DFT results

the gas-phase dissociative electron attachment e⁻ + PtF2 → PtF⁻ + F was studied in PBE0-D3(BJ)//ωB97X-D3(BJ) (remark: not checked against measurements), where its thermodynamic threshold (T = 0 K) equals 2.29 eV.

Within ωB97M-V//ωB97X-D3(BJ), the gas-phase dissociative electron attachment e⁻ + WO(OMe) → W(OMe) + O⁻ (remark: not checked against measurements; a ground state's spin is unsure) is found to have a thermodynamic threshold (T = 0 K) of 6.00 eV.

Within ωB97M-V//ωB97X-D3(BJ), the electron-induced ion-pair dissociation of gaseous GeCl2(OH2) into H2O⁺ and GeCl2⁻ (remark: not checked against measurements) is found to have a thermodynamic threshold (T = 0 K) of 11.61 eV.

Within B2GP-PLYP-D3(BJ)//ωB97X-D3(BJ), gas-phase dissociative electron capture by Sn(allyl) producing allyl⁻ and a free Sn atom (remark: not checked against measurements; an atom's spin-orbit lowering may be too small) is found to have a thermodynamic threshold (T = 0 K) of 1.64 eV.

the gas-phase ion-pair formation e⁻ + RuCp(SiH3)(CO)2 → RuCp(SiH3)(CO)⁻ (rearranged) + CO⁺ + e⁻ was studied in ωB97M-V//ωB97X-D3(BJ) (remark: not checked against measurements), where its thermodynamic threshold (T = 0 K) equals 14.72 eV.

the gas-phase dissociative ionization e⁻ + WO2(OiPr)2 → WO(OiPr)2⁺ + O + 2 e⁻ was studied in PBE0-D3(BJ)//ωB97X-D3(BJ) (remark: not checked against measurements), where its thermodynamic threshold (T = 0 K) equals 13.76 eV.

the gas-phase dissociative ionization e⁻ + SOCl2 → SCl2⁺ + O + 2 e⁻ was studied in r2SCAN-D4//ωB97X-D3(BJ) (remark: not checked against measurements), where its thermodynamic threshold (T = 0 K) equals 13.87 eV.

Within ωB97M-V//ωB97X-D3(BJ), the polar dissociation of an isolated TaF4(NCO) molecule to TaF3(NCO)⁺ and F⁻ by electron impact (remark: not checked against measurements) is found to have a thermodynamic threshold (T = 0 K) of 9.77 eV.

the polar dissociation of an isolated YCl3(PH3) molecule to YCl2(PH3)⁺ and Cl⁻ by electron impact was studied in B2GP-PLYP-D3(BJ)//ωB97X-D3(BJ) (remark: not checked against measurements), where its thermodynamic threshold (T = 0 K) equals 7.80 eV.

the gas-phase electron-impact dissociative ionization e + AlHCl2 → AlHCl⁺ + Cl + 2e was studied in ωB97M-V//ωB97X-D3(BJ) (remark: not checked against measurements), where its thermodynamic threshold (T = 0 K) equals 12.44 eV.

the gas-phase dissociative ionization e⁻ + HNO → NH + O⁺ + 2 e⁻ was studied in CCSD(T)//ωB97X-D3(BJ) (remark: not checked against measurements), where its thermodynamic threshold (T = 0 K) equals 18.53 eV.

Within ωB97M-V//ωB97X-D3(BJ), gas-phase dissociative attachment (e + In(OAc)2 → OAc + In(OAc)⁻) (remark: not checked against measurements) is found to have a thermodynamic threshold (T = 0 K) of 1.99 eV.

H⁺ fragment ion production via e⁻ + Zr(O)H2 → Zr(O)H + H⁺ + 2e⁻ in the gas phase was studied in r2SCAN-D4//ωB97X-D3(BJ) (remark: not checked against measurements), where its thermodynamic threshold (T = 0 K) equals 16.45 eV.

the gas-phase ion-pair formation e⁻ + MeSH → CH2SH⁺ + H⁻ + e⁻ (parent molecule: methanethiol) was studied in CCSD(T)//ωB97X-D3(BJ) (remark: not checked against measurements), where its thermodynamic threshold (T = 0 K) equals 10.82 eV.

Within B2GP-PLYP-D3(BJ)//ωB97X-D3(BJ), the gas-phase electron-impact dissociative ionization e + Ga(O)H → GaH⁺ + O + 2e (remark: not checked against measurements) is found to have a thermodynamic threshold (T = 0 K) of 12.80 eV.

Cl⁻ production by DEA to gas-phase MoOCl2 with MoOCl as the neutral fragment was studied in CCSD(T)//ωB97X-D3(BJ) (remark: not checked against measurements; some of this molecule's thresholds have a large triples correction), where its thermodynamic threshold (T = 0 K) equals 0.82 eV.

the reaction CF3CH2CH3(g) + e⁻ → CF3CH2⁺(g, rearranged) + CH3(g) + 2e⁻ (parent molecule: 1,1,1-trifluoropropane) was studied in PBE0-D3(BJ)//ωB97X-D3(BJ), where its thermodynamic threshold (T = 0 K) equals 12.82 eV.

the gas-phase dissociative ionization e⁻ + triaz → (CH3)2CHNN⁺ (as loosely held pieces) + NiPr + 2 e⁻ (parent molecule: the neutral radical of the 1,3-diisopropyltriazenido ligand) was studied in PBE0-D3(BJ)//ωB97X-D3(BJ) (remark: not checked against measurements), where its thermodynamic threshold (T = 0 K) equals 8.48 eV.

gas-phase dissociative attachment (e + SiF3(OAc) → OAc + SiF3⁻) was studied in r2SCAN-D4//ωB97X-D3(BJ) (remark: not checked against measurements), where its thermodynamic threshold (T = 0 K) equals 2.75 eV.

Within ωB97M-V//ωB97X-D3(BJ), the gas-phase ion-pair formation e⁻ + TiCl(OEt) → TiCl⁻ + OEt⁺ (rearranged) + e⁻ (remark: not checked against measurements) is found to have a thermodynamic threshold (T = 0 K) of 9.84 eV.

Within ωB97M-V//ωB97X-D3(BJ), the gas-phase dissociative ionization e⁻ + GeMeBr → GeBr⁺ + CH3 + 2 e⁻ (remark: not checked against measurements) is found to have a thermodynamic threshold (T = 0 K) of 9.94 eV.

Within ωB97M-V//ωB97X-D3(BJ), Cl⁺ fragment ion production via e⁻ + SiCl2(NCO) → SiCl(NCO) + Cl⁺ + 2e⁻ in the gas phase (remark: not checked against measurements) is found to have a thermodynamic threshold (T = 0 K) of 15.74 eV.

O atom elimination from WO2Cl2 upon gas-phase electron capture to leave the WOCl2⁻ anion was studied in B2GP-PLYP-D3(BJ)//ωB97X-D3(BJ) (remark: not checked against measurements), where its thermodynamic threshold (T = 0 K) equals 5.34 eV.

Within r2SCAN-D4//ωB97X-D3(BJ), the gas-phase dissociative ionization e⁻ + GeH2I → GeH2 + I⁺ + 2 e⁻ (remark: not checked against measurements) is found to have a thermodynamic threshold (T = 0 K) of 12.48 eV.